DFT results

A surface Hf atom (bonded to 6 O, and to Si of the adsorbate; 1.1 Å below the adsorbate-free surface's top heavy atom) beside the adsorbed product of the step SiCl3* → SiCl2* + Cl* (earlier: Si2Cl6 dissociates at its bond to SiCl3; SiCl3 = trichlorosilyl) on bare monoclinic HfO2(-111) (coverage 0.76 per nm²) was studied in r2SCAN ΔSCF on r2SCAN+rVV10 geometries (remark: its lab check passed, but had no case like this; the product may have lower forms; less sure for a transition metal in a compound), where its Hf 4f7/2 CLS relative to the substrate component equals -0.01 eV, its initial-state component of the Hf 4f7/2 binding energy shift with respect to the substrate line equals 0.10 eV and its final-state term of ΔEB(Hf 4f7/2) relative to the substrate peak equals -0.11 eV.